First-principles data

monoclinic ZrO2 in P21/c, Sr on Zr's site, charge -1, spin 1/2, about C1 symmetry, nucleus: Zr with 7 O at 2.03 to 2.32 Å, 3.92 Å from the atom with the most spin by HSE (remark: this charge is never the stable one; the isotropic part is numerically unsure by about 3 MHz; the isotropic part lacks core polarization) => A(⁹¹Zr) principal value (smallest in magnitude) -4.13 MHz, ⁹¹Zr hyperfine interaction tensor eigenvalue of second-largest magnitude -4.25 MHz, A(⁹¹Zr) principal value (largest in magnitude) -15.5 MHz